Zn₂SnO₄ (P₄₁₂₂) doped with 3.1×10^21 cm^-3 Mo on Zn sites (12.5% substitution), r2SCAN cell dimensions of the dopant-free crystal, periodic neutral dopants on 6-coordinate sites with O ligands, spin-orbit effects excluded by HSE06 on r2SCAN geometries (remark: not checked against measurements) → theoretical E_g (undoped host) 3.228 eV